{"compound": "trigonal magnesium gallium aluminum fluoride (MgGaAlF6)", "space_group": "P312, No. 149", "method": "r²SCAN", "mean Bader charge (Mg) [e]": 1.79, "mean Bader charge (Ga) [e]": 0.95, "mean Bader charge (Al) [e]": 2.63, "mean Bader charge (F) [e]": -0.90}
{"compound": "Co2PdTa4S12", "space_group": "C2/m", "method": "r2SCAN+rVV10", "elastic constant (C46) [GPa]": -1.1}
{"compound": "monoclinic barium chromium uranium oxide (Ba3CrU2O9)", "space_group": "Cm, No. 8", "method": "r2SCAN+U", "formation energy [eV per atom]": -3.3}
{"compound": "monoclinic cerium plutonium bromide (CePu2Br6)", "space_group": "C2/m, No. 12", "method": "r2SCAN+rVV10", "volume [Å³ per atom]": 32}
{"compound": "rhombohedral Ta2CrCo3 intermetallic", "space_group": "R-3m, No. 166", "method": "r²SCAN", "magnetic moment [μB per atom]": 0.9}
{"compound": "tetragonal manganese iron nickel nitride (MnFe2NiN)", "space_group": "P4/mmm, No. 123", "method": "r²SCAN", "quadrupole coupling size (N) [MHz]": 0.075, "highest NQR line (N) [MHz]": 0.056}
{"compound": "3C-SiC", "space_group": "F-43m", "method": "r²SCAN", "bulk modulus [GPa]": 227, "observed": "bulk modulus = 224 GPa (β (cubic))"}
{"compound": "tetragonal Y5Co2Al intermetallic", "space_group": "I4/mcm, No. 140", "method": "r²SCAN", "formation energy [eV per atom]": -0.2}